Calculated properties

Task: estimate the r²SCAN result for LaCmAu2 [P21/m] (transition: Néel).
Answer: magnetic disordering energy 19 meV per spin, local magnetic moment size in the magnetically disordered state relative to the ordered state 100 % and pressure change ΔP induced by magnetic disorder 0.0 GPa